Ge on Zn's site with added H near the interface of amorphous Al2O3 on amorphous InGaZn4O7 (2.3 Å into the amorphous InGaZn4O7 from interface 1) was studied in HSE06 hybrid DFT (remark: one site in one model), where its M_tot (spin) for charge state +2 equals 1 Bohr magnetons and its Hirshfeld spin population of the most spin-polarized atom, Ge, charge state +2 equals 0.42 Bohr magnetons.